{"formula": "LuTaO4 (lutetium tantalate)", "sg": "P2/c", "xc": "HSE06@PBE", "calculated Eg [eV]": 6.36}
{"formula": "Cd3 Se1 Te3 Zn1", "sg": "Amm2", "xc": "HSE06@PBE", "calculated Eg [eV]": 1.34}
{"formula": "Au3 Co1 Cu2 In6", "sg": "P2/m", "xc": "LDA", "calculated Eg [eV]": 0.00}
{"formula": "Sr2AlTaO6 (strontium aluminum tantalate)", "sg": "P4/mcc", "xc": "PBEsol", "calculated Eg [eV]": 2.75}
{"formula": "Sn3GeSSe7", "sg": "Pm", "case": "sheet, 2 layers", "xc": "PBE0@PBE", "calculated Eg [eV]": 1.70}
{"formula": "Hf1 S2 Se1 Te1 Zr1", "sg": "C2", "xc": "HSE06", "calculated Eg [eV]": 1.86}
{"formula": "MgO (magnesium oxide)", "case": "(110) facet, film 18.0 angstroms in thickness", "xc": "PBE", "calculated Eg [eV]": 2.14, "experimental value": "bulk MgO (Fm-3m): band gap 7.8 eV (direct)"}
{"formula": "Ge1 Mg2 N4 Sn1", "sg": "Pc", "xc": "r2SCANh", "calculated Eg [eV]": 2.99}